Simulation summary

interstitial H at the (101) twin boundary in monoclinic HfO2, most stable site, charge -1, one solute atom per 0.82 nm²
functional: r2SCAN
remark: no finite-size charge correction
minimum H-Hf distance from the solute: 2.02 Å
minimum H-O distance from the solute: 2.19 Å
net Bader charge of the H solute: -0.55 e
Voronoi volume VV of solute H: 9.7 Å^3